Formula, Space group, Method, "Orbital moments (spins along [0.02 0.97 1], Ag) [μB]", "Orbital moments (spins along [0.02 0.97 1], Co) [μB]", "Orbital moments (spins along [−0.26 1 −0.41], Ag) [μB]", "Orbital moments (spins along [−0.26 1 −0.41], Co) [μB]"
AgCo2F12, No. 2, r²SCAN + spin-orbit coupling, 0.048, 0.029, 0.038, 0.030